First-principles data

BaCo2(PO4)2·H2O (space group C2)
functional: r2SCAN+U
net spin moment: 0.00 Bohr magnetons per atom

CrF3 (space group Fddd)
functional: r2SCAN+U
lowest energy among non-FM spin configurations, referenced to FM: -21.8 meV per magnetic atom

nickel chromium fluoride (Ni3Cr2F12) (space group R-3)
functional: PBE
V/N: 11.7 Å³/atom

hafnium titanium nitride (Hf2TiN4) (space group Fd-3m)
functional: r2SCAN+rVV10
crystal density: 8.81 g/cm³
crystal binding energy relative to isolated atoms: 7.12 eV per atom

Li2MnIn intermetallic (space group Fm-3m)
functional: r2SCAN
V/N: 16.6 Å³/atom

Ca5S4Br2 (space group P-3m1)
functional: HSE06
calculated Eg: 3.70 eV

sodium bismuth zinc oxide (Na3BiZn2O6) (space group C2/m)
functional: DD-r2SCANH with spin-orbit coupling
DD-r²SCANH Eg(min. direct) − Eg(fundamental): 0.08 eV

copper titanium oxide (Cu2Ti3O7) (space group C2/m)
functional: HSE06
heat of formation: -2.47 eV per atom

zirconium manganese nitride (Zr4MnN2) (space group I4/mmm)
functional: r2SCAN
highest magnetic moment on any atom: 3.69 μ_B
net magnetization: 0.00 T
absolute value of the spin polarization at EF: 0.0 %
lowest energy among non-FM spin configurations, referenced to FM: -14.3 meV per magnetic atom

iridium arsenide (Ir2As) (space group Fm-3m), spin-restricted
functional: r2SCAN
heat of formation: -0.04 eV per atom

cesium magnesium antimonide (CsMgSb) (space group P4/nmm)
functional: r2SCANh
calculated Eg: 1.58 eV

LuBiSe3 (space group Cmc21)
functional: HSE06
calculated smallest direct gap: 2.30 eV

strontium manganese nickel phosphide (SrMnNiP2) (space group P4/nmm)
functional: r2SCAN
V/N: 18.3 Å³/atom

RuMo2Se4 (space group P-1)
functional: PBEsol
crystal density: 6.97 g/cm³

As2Te3 (space group Cm)
functional: the learned potential PET-MAD
relative energy ΔE of the lowest-energy competitor found (crystal = 0, energies and relaxed geometries from the same ML force field): -12 meV/atom

ordered Cs0.5Rb0.5At (space group R-3m)
functional: r2SCAN
V/N: 58.5 Å³/atom

VCaP2Se6 (space group P-1)
functional: r2SCAN+rVV10
V/N: 24.7 Å³/atom

GdO2H (space group Pmn21)
functional: r2SCAN+rVV10
V/N: 11.3 Å³/atom

potassium lanthanum palladium oxide (KLaPdO3) (space group C2/m)
functional: PBE
net spin moment: 0.00 Bohr magnetons per atom

rhombohedral FeF3 (space group R-3c)
functional: r2SCAN+U+rVV10
heat of formation: -2.63 eV per atom
observed: formation enthalpy = -1042 kJ/mol (trigonal)

molybdenum rhenium chloride (MoReCl7) (space group P2/c)
functional: r2SCAN+U+rVV10
net spin moment: 0.00 Bohr magnetons per atom

lead gold oxide (PbAuO2) (space group P-1)
functional: r2SCAN
V/N: 17.3 Å³/atom

Mg2BN2H (space group Imm2)
functional: r2SCAN
net spin moment: 0.00 Bohr magnetons per atom

Ag4Hf3O8 (space group R-3m)
functional: PBE
calculated smallest direct gap: 2.16 eV